Simulation summary

Calculations on a (100) slab of MnAl (space group P-1, No. 2) with r2SCAN yield a surface energy of 1.7 J/m^2.

With r²SCAN+rVV10, we obtain for Zr2Te5 (space group Pmma, No. 51) a net magnetization of 0.0 μ_B/atom.

Calculations on Ga2SiO5 (space group Pnnm, No. 58) (element: Ga) with r²SCAN-L yield an average σ_iso(⁷¹Ga) of 1692 ppm and a Ga-71 chemical shielding spread between sites of 48 ppm.

Calculations on a (10-10) slab of Zn2Mo3O8 (space group P6_3mc, No. 186) (slab: large) with the study of adsorption in HSE06+D4 (starting from r²SCAN+rVV10's structures) yield a CO adsorption energy (HSE06+D4) of -0.61 eV.

With HSE06, we obtain for SrSc2O4 (space group Fd-3m) a calculated smallest valence-to-conduction band separation at the same k-point of 5.73 eV and a calculated energy gap including spin-orbit interaction of 5.31 eV.

Calculations on a (11-21) slab of MgSb2O6 (space group P321, No. 150) with r²SCAN+rVV10 (remark: may be polar) yield a surface energy of 1.6 J/m^2.

With r2SCAN, we obtain for a (20-23) slab of Ti3WC4 (space group P6_3/mmc, No. 194) (remark: perhaps lowered by a distortion) a surface energy of 3.1 J/m^2.

Calculations on a (001) slab of Co3Ga2Ge (space group Pmma, No. 51) (slab: large) with r2SCAN yield a ΔE_ads(COOH) at the r²SCAN level of -0.95 eV, a ΔE_ads(HCOO) at the r²SCAN level of -1.55 eV and a ΔEad(COOH) − ΔEad(HCOO) from DFT with r²SCAN of 0.6 eV.